r2SCAN on r2SCAN+rVV10 geometries gives a vacuum-separated ZrO2 (001) slab containing 6 cation layers and constructed from the monoclinic structure (space group P21/c) (bare 2×1 supercell of 54 Å² with 1 Sn substituting for Zr, dopants in cation layer 2 from the surface) (remark: the same calculation in r2SCAN+rVV10 missed its lab check) a segregation energy from the film's middle (negative if favorable) of -0.048 eV per Sn.